Simulation summary

Within PBEsol ΔSCF on r²SCAN+rVV10 geometries, an F atom (bonded to 2 Zn of the surface) of reacted F2 (split into F (on Ga and Zn) and F (on Zn)) on pristine am-InGaZnO4 surface (adsorbate coverage of 0.86 per nm²) (remark: not checked against measurements; one small patch, and a learned potential made the glass; other products may be lower) is found to have a chemical shift ΔE_b of the fluorine 1s binding energy relative to fluorine bonded to fluorine in F2 vapour of -6.72 eV.
Al(i) in quartz (silicon(IV) oxide) [#154] was studied in r²SCAN with HSE06 band edges (remark: a lower state may be missing; a further charge may be stable), where its maximum stable charge state equals 3 e and its lowest stable charge state equals -1 e.